Calculated properties

compound	case	method	remark	result
a free-standing (001) film of 8 cation layers cut from tetragonal (P42/nmc) HfO2	indexed on a 3.6 × 3.6 × 5.2 Å cell, with 2 H2O taken up on each face per 25 Å² cell	one-shot HSE06 on r2SCAN+rVV10 orbitals and geometries	this method missed its lab check; it may have no barrier to the lower form; sensitive to the arrangement of H; only metastable; the k-mesh can miss a band edge	mean bulk-based ionization potential (IP) of the top and bottom surfaces 7.47 eV
free-standing (-101) slab of monoclinic (P21/c) Hf0.5Zr0.5O2 with 8 cation layers	alternating Hf and Zr planes, 1 H2O adsorbed per 35 Å² cell on each surface	one-shot HSE06 on r2SCAN+rVV10 orbitals and geometries	this method missed its lab check; sensitive to the arrangement of H; the k-mesh can miss a band edge	mean bulk-based ionization potential (IP) of the top and bottom surfaces 7.70 eV
free-standing (101) slab of monoclinic (P21/c) ZrO2 with 3 cation layers	unpassivated	HSE06 on r2SCAN+rVV10 geometries	not checked against measurements; it may have no barrier to the lower form; only metastable; the k-mesh can miss a band edge	ionisation energy I (mean of top and bottom faces) 7.63 eV; electron affinity E_vac − EC (avg. of both sides) 2.67 eV; calculated band gap Eg (counting any surface states) 4.97 eV